Calculations on the etch step (*O)SiF3 + PF3(g) → *OPF2 + SiF4(g) (PF3 breaking the last Si-O back bond; once the site has reacted with 1 HF) on (0001)-oriented α-quartz (SiO₂) with 9.7 × 10¹⁴ geminal surface hydroxyls per cm² (simulation box with 1.44 nm² in-plane area) with transition-state theory on HSE06-D3(BJ)//r²SCAN+rVV10 (remark: r2SCAN+rVV10 missed its lab check on barriers) yield a log10 of the rate of crossing the barrier in s⁻¹ (from the gas at 1 Torr, per free site, 25 °C) of -41.6, a log10 of the rate of crossing the barrier in s⁻¹ (from the gas at 1 Torr, per free site, 250 °C) of -24.0, a log10 of the rate of crossing the barrier in s⁻¹ (from the gas at 1 Torr, per free site, 600 °C) of -14.5, a log10 of the rate constant of crossing the barrier in s⁻¹ (from the adsorbed state, 25 °C) of -33.3 and a log10 of the rate constant of crossing the barrier in s⁻¹ (from the adsorbed state, 250 °C) of -14.8.

With transition-state theory on RPBE//r²SCAN+rVV10, we obtain for the reaction Ge-H* + ZnEt2 → Ge-ZnEt* + C2H6 (ligand exchange on a hydrogen-ended surface) on Ge(111):H with one H bonded to each outermost Ge (slab model with a 1.25 nm² lateral cell) (remark: not checked against measurements) a log10 of the rate of crossing the barrier in s⁻¹ (from the gas at 1 Torr, per free site, 100 °C) of -18.4, a log10 of the rate of crossing the barrier in s⁻¹ (from the gas at 1 Torr, per free site, 200 °C) of -14.3, a log10 of the rate of crossing the barrier in s⁻¹ (from the gas at 1 Torr, per free site, 300 °C) of -11.6 and a log10 of the rate of crossing the barrier in s⁻¹ (from the gas at 1 Torr, per free site, 400 °C) of -9.7.